Formula; System; Theory; Remark; Rhodium-carbon distance in the activated complex (bond being broken) [Å]; ν‡ (magnitude of the imaginary frequency, fixed slab) [1/cm]; net adsorbate charge at the transition state from Bader analysis [e]; ZPE correction to Ea,fwd [eV]
Rh(hfac)(CO)2* → Rh(hfac)(CO)* + CO* on Rh(111) with 10.2 Si atoms nm⁻² preadsorbed; 1.57 nm² cell, hfac: hexafluoroacetylacetonate; rev-vdW-DF2; the barrier may be too high, as the path starts above the reactants' lowest state; 2.54; 116; -1.71; -0.06